Simulation summary

formula & space group & method & maximum phonon frequency [cm⁻¹] & highest Γ-point LO phonon wavenumber [cm⁻¹] & first moment of the normalized phonon density of states [cm⁻¹] & equivalent Debye temperature for the first phonon frequency moment [K] & largest gap in the phonon spectrum [cm⁻¹] & ZPE [meV atom⁻¹] \\
\hline
Cu2ZnSiS4 & Pmn21 & r²SCAN & 542 & 540 & 239 & 458 & 94 & 44.4 \\